DFT results

| crystal | symmetry | case | functional | remark | result | lab value |
|---|---|---|---|---|---|---|
| ScIr₂O₆ | P3̄1m | - | r2SCAN meta-GGA | - | mass per unit volume 8.56 g/cc; energy relative to competing phases 110 meV atom⁻¹; cohesive energy (E_coh) 5.52 eV atom⁻¹; DOS(E_F) 0.45 per eV per atom | - |
| Na₅Pr₄Ge₄O₁₆F | I4̄ | - | r2SCAN, Reuss's bound at 300 K | - | B_R (300 K, r2SCAN) 83.9 GPa | - |
| CsK₈Br | I4/mmm | (310)-oriented surface | r2SCAN+rVV10 | - | workfunction 2.16 eV | - |
| KMgAsO₄ | P6₃ | - | a learned potential, harmonic, on a structure that the potential relaxed and DFT didn't | - | frequency of the softest zone-centre optic mode with a machine-learning interatomic potential (negative when imaginary) 36 cm⁻¹; MLIP highest zone-center phonon frequency without the non-analytical correction 954 cm⁻¹; lowest cell-doubling zone-boundary phonon frequency (MLIP, imaginary modes shown as negative) 16 cm⁻¹; largest imaginary phonon frequency from a machine-learning potential (given as negative, 0 if none) 0 cm⁻¹; phonon ω_max (MLIP) 969 cm⁻¹; average phonon frequency from a machine-learning interatomic potential 382 cm⁻¹ | - |
| MgTeO₄ | Cmmm | temperature: 300 | Boltzmann equation in PET-MAD, on a structure that the potential relaxed and DFT didn't | - | MLIP-BTE ⟨κ_lat⟩ at 300 K 29.37 W/m·K; κ_ph at 300 K along the most thermally conductive direction, from the BTE using a machine learning potential (MLP) 47.04 W/m·K; smallest eigenvalue of κ_lat (ML potential, phonon BTE, T = 300 K) 11.31 W/m·K; lattice thermal conductivity anisotropy ratio κ_max/κ_min at 300 K (BTE, machine-learned potential) 4.16; orientation-averaged phonon thermal conductivity at 300 K excluding phonon-isotope scattering (BTE with MLIP force constants) 30.34 W/m·K; phonon ⟨Γ/ω⟩ at 300 K (MLIP, BTE) 1.06 % | - |
| Cu₃WSbTe₃ | R3m | temperature: 900, bands: hse06, carriers: electrons, doping: 19 | phonons at Γ and the response to a field (r2SCAN) | - | DC dielectric constant specified in the AMSET settings 11.3; effective polar-optical-phonon (POP) energy 13 meV | - |
| HoNbB4 | P6/mmm | - | r2SCAN meta-GGA | - | ΔE_f -0.84 eV atom⁻¹ | - |
| calcium-ferrite-type CaGa₂O₄ | Pnma | - | r2SCAN, without spin-orbit coupling, averaged at 300 K | - | ⟨m_h*⟩ 4.51 m₀ | - |
| TiOs₃B₈ | P6₃/mmc | - | r2SCAN meta-GGA | - | mass per unit volume 10.84 g/cc; energy relative to competing phases 72 meV atom⁻¹; cohesive energy (E_coh) 6.89 eV atom⁻¹; DOS(E_F) 0.24 per eV per atom | - |
| In₂Sn | P3̄m1 | - | rev-vdW-DF2 | - | mass per unit volume 7.09 g/cc; energy relative to competing phases 9 meV atom⁻¹; DOS(E_F) 0.54 per eV per atom | - |
| Sr₂ZrTi(BO₃)₄ | P1̄ | gap: HSE06, wavelength: 589, thickness: 500 | r2SCAN with independent particles and HSE06's gap, where absorption reaches 1 per μm | - | E(α = 1 μm⁻¹) 5.05 eV | - |
| B3AsSe2 | R3m | - | optB88-vdW | - | magnetization M 0.00 μB per atom | - |
| HfWRe₂N₆ | Cmcm | (314)-oriented surface | r2SCAN meta-GGA | - | surface formation energy 2.38 J/m² | - |
| YBi₂Se₄ | R3̄m | (0001)-oriented surface | r2SCAN+D4 | - | surface formation energy 0.13 J/m² | - |
| BaSnO₂ | P2₁/c | - | HSE06 with spin-orbit coupling where it matters, at 300 K | - | HSE06 density-of-states hole mass m_dh 1.66 m₀ | - |
| TiV₂Si | Ama2 | - | r2SCAN meta-GGA | - | mass per unit volume 5.35 g/cc; energy relative to competing phases 80 meV atom⁻¹; cohesive energy (E_coh) 5.13 eV atom⁻¹; DOS(E_F) 0.97 per eV per atom | - |
| KBaMg₂GeBi | Pmma | temperature: 300 | Boltzmann equation in PET-MAD, on a structure that the potential relaxed and DFT didn't | - | MLIP-BTE ⟨κ_lat⟩ at 300 K 1.86 W/m·K; κ_ph at 300 K along the most thermally conductive direction, from the BTE using a machine learning potential (MLP) 2.34 W/m·K; smallest eigenvalue of κ_lat (ML potential, phonon BTE, T = 300 K) 1.15 W/m·K; lattice thermal conductivity anisotropy ratio κ_max/κ_min at 300 K (BTE, machine-learned potential) 2.04; orientation-averaged phonon thermal conductivity at 300 K excluding phonon-isotope scattering (BTE with MLIP force constants) 1.89 W/m·K; phonon ⟨Γ/ω⟩ at 300 K (MLIP, BTE) 1.77 % | - |
| MgNi2Si | Fm-3m | - | DFT (PBEsol) | - | mass per unit volume 6.00 g/cc; energy relative to competing phases 131 meV atom⁻¹; DOS(E_F) 0.48 per eV per atom | - |
| Ag₂HgZn₂ | I4/mmm | - | r2SCAN+rVV10 | - | cell volume per atom 16.7 Å3/atom | - |
| CaNb2O6 | Pbcn | - | HSE06 hybrid DFT | - | calculated minimum vertical gap between the valence and conduction bands 5.43 eV; calculated fundamental gap including spin–orbit effects 5.33 eV | - |
| Ca₃PbTe₄ | Pm3̄m | - | r2SCAN+rVV10 | - | cell volume per atom 32.7 Å3/atom | - |
| Ti₃GaC | Pm3̄m | - | r2SCAN, harmonic | - | minimum optical phonon frequency at q = 0 (r2SCAN, imaginary given as negative) 164 cm⁻¹; highest zone-centre mode frequency from r²SCAN, neglecting LO–TO splitting 703 cm⁻¹; r2SCAN frequency of the softest cell-doubling mode (imaginary shown as negative) -77 cm⁻¹; largest imaginary phonon frequency (r2SCAN, given as negative, 0 if none) -77 cm⁻¹; maximum phonon wavenumber at the r2SCAN level 703 cm⁻¹ | - |
| pyrochlore-type Sc₂Si₂O₇ | - | (110)-oriented surface | r2SCAN meta-GGA | may be polar | surface formation energy 1.87 J/m² | - |
| BaSrO₂ | R3̄m | - | HSE06 hybrid DFT | - | calculated minimum vertical gap between the valence and conduction bands 4.01 eV; mass per unit volume 5.59 g/cc; energy relative to competing phases 23 meV atom⁻¹ | - |
| SbP | Pnma | - | HSE06 hybrid DFT | - | calculated bandgap 0.33 eV | - |
| LiBeSb | F4̄3m | - | HSE06 hybrid DFT | - | assured DOS mass m_d* for electrons from HSE06 1.75 m₀; min[E_CB2(k) − E_CB1(k)] for k near the CBM (HSE06, up to 5 eV) 0.23 eV; limited electron m*_DOS (HSE06) 1.75 m₀ | - |
| CdZnInOF₅ | Cmmm | - | r2SCAN+rVV10 | - | bulk modulus 114 GPa | - |
| Ra₂LuTaO₆ | R3̄m | - | PBE0 | - | calculated bandgap 5.06 eV | - |
| wurtzite CdTe | - | temperature: 900, bands: hse06, carriers: electrons, doping: 19 | AMSET without the carriers' screening of phonons (r2SCAN's bands fitted to HSE06's, with spin-orbit coupling) | - | relative contribution of polar optical phonons to electron scattering in the pure crystal at 900 K 94 %; polar optical phonon scattering rate of electrons in the pure crystal at 900 K 96.5 per ps; n-type electrical conductivity from AMSET at a carrier density of 10¹⁹ cm⁻³ and T = 900 K 172 S/cm; AMSET-predicted Seebeck coefficient α at 900 K for 10¹⁹ cm⁻³ electron doping -169 μV K⁻¹ | - |
| Hg2SiP2S | I-4m2 | - | r2SCAN meta-GGA | - | G-modulus 26 GPa; tensile modulus 70 GPa | - |
| Rb₂GeCl₆ | Fm3̄m | - | a fit to the RPA's screening (on r2SCAN's bands) | - | range-separation parameter 1.30 Å⁻¹ | - |
| chalcopyrite CuInSe₂ | - | - | HSE06 hybrid DFT | - | calculated bandgap 0.75 eV | band gap 0.98 eV (chalcopyrite) |